DFT results

L12 Fe$_3$Ge by r²SCAN → total magnetic moment per atom 1.95 Bohr magnetons per atom; vs experiment: saturation moment per atom 1.65 μB (cubic)
monoclinic Ac$_4$SbSi$_2$O$_8$Br (P2$_1$/m, no. 11) by r2SCAN+rVV10 → theoretical energy band gap 2.53 eV
orthorhombic Zr$_5$AgIn$_2$ (Cmmm, no. 65) by r²SCAN → ρ 7.56 g/cm3, ΔE vs. competing phases 68 meV atom⁻¹, cohesive energy (E$_{coh}$) 4.74 eV atom⁻¹, density of states at the Fermi level 0.77 per eV per atom
monoclinic HgBe$_7$Te$_8$ (Pm, no. 6), interstitial hydrogen by the study of a defect (r2SCAN, against HSE06's band edges) → defect formation energy (DFE) with E$_F$ at the center of the band gap, under defect-favoring growth conditions 1.36 eV
LiHg2InTe4 (I-42m) by r2SCAN+rVV10 → total magnetic moment per atom 0.00 Bohr magnetons per atom
trigonal Ti$_2$Cd$_2$N (P$\bar{3}$m1, no. 164) by r²SCAN → compression modulus 119 GPa
MgPtMoO6 (P312) by r²SCAN → volume per atom 11.1 Å^3/atom
cubic Hf$_4$Ru$_7$As$_6$ (Im$\bar{3}$m, no. 229) by r²SCAN → volume per atom 15.7 Å^3/atom
monoclinic La$_6$Ac$_2$O$_{10}$NF (P2/m, no. 10) by r²SCAN → total magnetic moment per atom 0.00 Bohr magnetons per atom
trigonal HoCuZn$_2$O$_4$ (P$\bar{3}$m1, no. 164), (10$\bar{1}$3) facet by r²SCAN → surface energy σ 1.16 J/m2
cubic Sc$_4$MgCu$_3$ (Im$\bar{3}$m, no. 229), (211) facet by r²SCAN → work function φ 3.37 eV
NiRhBi4 (P21/c), (001) surface, no spin by r2SCAN+rVV10 → work function φ 4.44 eV
elpasolite Rb$_2$NaFeF$_6$ by r2SCAN+U → total magnetic moment per atom 0.00 Bohr magnetons per atom
Bi2Te3 (P-31c), (0001) surface by r2SCAN+D4 → surface energy σ 0.09 J/m2
Re3Co (R-3m) by r²SCAN → highest magnetic moment on any atom 0.74 Bohr magnetons, net magnetization 0.12 T, magnitude of the spin polarization at the Fermi level 40 %, lowest energy among non-FM spin configurations, referenced to FM 11 meV per magnetic atom
tetragonal Sr$_2$CrWO$_8$ (I$\bar{4}$, no. 82) by r²SCAN → compression modulus 76 GPa